DFT results

orthorhombic AlAs2In3Sb2 in #25, +2% [010] uniaxial strain by HSE => theoretical lowest direct band-gap energy E_dir 0.297 eV
monoclinic As3Ga2In2P in #5 by SCAN+rVV10 => V/N 24.5 Å3/atom
trigonal HfSe6Te2Zr3 in #156, +0.75% (0001) biaxial strain by HSE06+D3(BJ) => V/N 25.1 Å3/atom
orthorhombic B2NP in #26 by M06-HF => theoretical VBM–CBM gap 6.32 eV
rhombohedral LuOPZn in #166, -0.8% [1-100] uniaxial strain by r²SCAN => lowest ω_opt(Γ) (< 0 if imaginary) 81.42 cm^-1, direction-averaged optical dielectric constant 7.780, long-wavelength refractive index n∞ averaged over polarisation directions 2.789
rhombohedral Mg2Pb5S5Se2 in #160 by r²SCAN => theoretical VBM–CBM gap 0.57 eV
monoclinic Cl4InNaRb2 in #10 by PET-MAD-S 1.6 (machine-learned potential) => formation energy per atom -1.84 eV/atom
monoclinic SSe2Si2Te in #8 by vdW-DF2 => V/N 32.9 Å3/atom